We ran DFT (PBEsol) on a silver dopant on a magnesium site (Ag<sub>Mg</sub>) (next to 3 Mg, 3 Pd and 1 Zn) in Mg<sub>6</sub>Pd<sub>2</sub>Zn [#164] (1-in-24 replacement) (remark: doubtful: the cell, or its vacuum, may be too small for this result) and found that its energy of substitution is -0.19 eV.
When the (001) surface plane of Ta<sub>3</sub>GeSi<sub>5</sub> [#5] (t<sub>film</sub> = 13.2 Å) is calculated with DFT (r2SCAN), the vacuum work function is 4.36 eV.
When a neutral missing sulfur atom (V<sub>S</sub>) in SnSCNF [#62] (40-atom supercell, referenced to the pure elements) is calculated with hybrid DFT (HSE06) (remark: doubtful: it includes the strain energy of another functional's geometry), the formation energy is 1.10 eV.
We ran rVV10 on Li<sub>2</sub>RuBr<sub>6</sub> [#162] and found that its average volume per atom is 24.9 Å^3/atom.
We ran SG4 on Cs<sub>2</sub>AgCuBr<sub>6</sub> [#139] and found that its average volume per atom is 30.7 Å^3/atom.
We ran DFT (r2SCAN) on the (100) surface plane of La<sub>4</sub>Ag<sub>2</sub>O [#139] (t<sub>film</sub> = 12.4 Å) and found that its surface formation energy is 0.88 J/m².
When neutral antisite aluminum on the yttrium sublattice (Al<sub>Y</sub>) (next to 5 Al, 6 Y and 4 Zn) in Y<sub>3</sub>Zn<sub>2</sub>Al<sub>3</sub> [#63] (48 atoms per supercell) is calculated with optB88-vdW, the mean density of states in a window of roughly ±0.4 eV centred on E<sub>F</sub> is 0.640 states/eV per atom.
We ran HISS on the (110) surface plane of Sr<sub>2</sub>MgSn [#225] (t<sub>film</sub> = 11.3 Å) (remark: doubtful) and found that its vacuum work function is 2.83 eV.
We ran DFT (LDA) on the (10-10) surface plane of La<sub>3</sub>BiSe<sub>2</sub> [#164] (t<sub>film</sub> = 15.2 Å) (remark: doubtful: it includes the strain energy of another functional's geometry) and found that its surface formation energy is 1.10 J/m².
When the (11-20) surface plane of Zn<sub>5</sub>S<sub>2</sub>SeTe<sub>2</sub> [#160] (t<sub>film</sub> = 6.0 Å) is calculated with DFT (PBEsol), the ionization potential is 5.63 eV.
We ran DFT (r2SCAN) on neutral antisite selenium on the antimony sublattice (Se<sub>Sb</sub>) in Sn<sub>2</sub>Sb<sub>2</sub>Se<sub>5</sub> [#164] (36 atoms per supercell) and found that its calculated largest E<sub>g</sub> near the Fermi energy is 0.370 eV and its calculated electronic gap between occupied and empty levels is 0.000 eV.
We ran hybrid DFT (HSE06) on a neutral missing lead atom (V<sub>Pb</sub>) (site 1 of 2) in SrPb<sub>3</sub>S<sub>4</sub> [#65] (32-atom supercell, referenced to the pure elements) (remark: doubtful: it includes the strain energy of another functional's geometry) and found that its formation energy is 3.42 eV.
We ran PET-OMat-S (machine-learned potential) on YCu<sub>4</sub>Al<sub>2</sub> [#139] and found that its G<sub>H</sub> is 55.27 GPa, its isotropic Young's modulus in the Voigt–Reuss–Hill (VRH) scheme is 141.2 GPa, its C<sub>11</sub> is 193.4 GPa, its C<sub>12</sub> is 75.85 GPa, its C<sub>13</sub> is 48.13 GPa and its C<sub>33</sub> is 222.1 GPa.
When LaVN<sub>2</sub> [#152] is calculated with DFT (r2SCAN) (remark: doubtful: it includes the strain energy of another functional's geometry), the formation energy is -1.44 eV/atom.
We ran BEEF-vdW on a bismuth dopant on a tin site (Bi<sub>Sn</sub>) in Au<sub>3</sub>In<sub>3</sub>Sn [#148] (1-in-4 replacement) and found that its mean density of states in a window of roughly ±0.4 eV centred on E<sub>F</sub> is 0.395 states/eV per atom.
When the (110) surface plane of Ti<sub>4</sub>IrAu [#123] (t<sub>film</sub> = 6.4 Å) is calculated with HSEsol, the vacuum work function is 4.06 eV.